Within r²SCAN, Sc3Zr2Fe2 [C2/m] is found to have a magnetization M of 0.00 μB/atom.